First-principles data

## α-cristobalite SiO2(101) with 4.9 single silanols per nm², band of the symmetric C-H stretch of CH3 bonded to N (2 modes per cell) at the reacting site after the step O-H* + SiMe2(NMe2)2 → O-SiMe2(NMe2)* + HNMe2, 1.6 nm² cell
DFT-PBEsol results
remark: not checked against measurements; the product may have lower forms
IIR per cell (E ⊥ surface): 31 km/mol